First-principles data

Formula	Space group	System	Theory	Remark	Result	experiment
HgAs2 (11-20)	P-3m1, trigonal	11.1 Å thick	PBEsol	-	surface energy σ 0.3 J m⁻²	-
CuAgLa2	Pmn2_1, orthorhombic	Au at the Ag position, substitution level 1/8	SG4	doubtful: it includes the strain energy of another functional's geometry	substitution energy E_sub -1.2 eV	-
cesium dibromoiodate(I) (CsIBr2)	R-3m, rhombohedral	(10-10) slab, 3.7 Å thick	r2SCAN	doubtful: a label or description may not fit the structure that was computed	surface energy σ 0.1 J m⁻²	-
PtTa	P4/mmm, tetragonal	-	HSE06	-	computed energy band gap 0.0 eV	PtTa (phase not stated): band gap = 0 eV (a metal, no gap)
Rh3ZrB	Pm-3m, cubic	Au at the Rh position, substitution level 1/24	BLYP	doubtful: it includes the strain energy of another functional's geometry	substitution energy E_sub 2.5 eV	-
Sc3BC3	P4/mmm, tetragonal	neutral C vacancy defect (next to 6 Sc), supercell size: 28 atoms	PBEsol	-	density of electronic states g(E) within roughly 0.4 eV on either side of the Fermi level 0.364 states/eV per atom	-
Pb6STe5 (10-10)	P-3m1, trigonal	7.8 Å thick	PET-OMat-S (machine-learned potential)	-	surface energy σ 0.3 J m⁻²	-
SrBi2O6	P-31m	Se substituting for O, 1 in 18	r2SCAN	-	a-axis lattice constant 5.625 Å; lattice constant c 5.508 Å; mean distance between the dopant and its 2 nearest neighbours 2.634 Å; per-atom volume change ΔV/V0 4.521 %	-
CsSrBr3	R-3	(10-11) surface, 13.4 Å film	sX-LDA	-	E_vac − E_CBM 2.1 eV	-
Al3GaPt4Sr2	C222, orthorhombic	La at the Sr position, substitution level 1/6	vdW-DF-C09	doubtful: it includes the strain energy of another functional's geometry	substitution energy E_sub -0.3 eV	-
Ni3Pt (10-10)	R-3m, rhombohedral	6.0 Å thick	PET-OMat-S (machine-learned potential)	-	surface energy σ 2.1 J m⁻²	-
Al3Pt (100)	Pnma, orthorhombic	13.7 Å thick	LDA	-	electron work function 4.5 eV	-
InZn3Ag4Sr2	P-4m2, tetragonal	neutral Zn vacancy defect (4-fold site), 30-atom host supercell, chemical potentials taken from the elemental phases	r2SCAN+SOC	doubtful: it includes the strain energy of another functional's geometry	ΔEf 0.7 eV	-
PtFe3	Pm-3n, cubic	Ni at the Pt position, substitution level 1/8	MS-PBEl	-	density of electronic states g(E) within roughly 0.4 eV on either side of the Fermi level 0.565 states/eV per atom; electron spin polarization in an energy window around EF -44.52 %; total spin magnetic moment of the cell 71.18 Bohr magnetons; maximum local spin moment 2.832 Bohr magnetons	-
RhPt3	R-3m	-	r2SCAN	-	density of electronic states g(E) within roughly 0.2 eV on either side of the Fermi level 1.747 states/eV per atom; mean magnitude of the group velocity on the Fermi surface 3.710 10⁵ m/s	-
InCo4Se8	F-43m, cubic	neutral Se vacancy defect (4-fold site), supercell size: 26 atoms	rMS-RPBEl	-	density of electronic states g(E) within roughly 0.4 eV on either side of the Fermi level 0.507 states/eV per atom	-
ZrCu6Ga6	C2/m	neutral Ga vacancy (site 1 of 3), 26-atom cell, from the pure elements	BEEF-vdW	doubtful: it includes the strain energy of another functional's geometry	ΔEf 1.5 eV	-
Ga6Y (101)	P4/nbm, tetragonal	4.6 Å thick	HISS	doubtful: it includes the strain energy of another functional's geometry	surface energy σ 1.0 J m⁻²	-
VNa2KSe4	-	(100)-oriented film, thickness ≈ 11 Å, indices referred to the ordered cell, Te substituted for the outermost Se	HSE06	-	computed energy band gap 1.5 eV	-
ZrS2Br2	P-1, triclinic	-	HSE06+D3(BJ)	doubtful: it includes the strain energy of another functional's geometry	E_f -1.5 eV atom⁻¹	-
Pt5S3Se6Te	P3m1, trigonal	neutral Se vacancy defect (site 5 of 6), supercell size: 45 atoms	r2SCAN+D3(BJ)	-	density of electronic states g(E) within roughly 0.4 eV on either side of the Fermi level 0.277 states/eV per atom	-
La3Pd	Cmcm	neutral La vacancy (14-fold site), 24-atom cell	HSE06	-	density of electronic states g(E) within roughly 0.4 eV on either side of the Fermi level 1.066 states/eV per atom	-
Rh4Cr3 (100)	I4/mmm, tetragonal	3.9 Å thick	LDA	-	density of electronic states g(E) within roughly 0.2 eV on either side of the Fermi level 1.574 states/eV per atom	-
Ga3AlAg4Se8	P1, triclinic	-	PET-OMAD-S (machine-learned potential)	-	bulk modulus K 57 GPa	-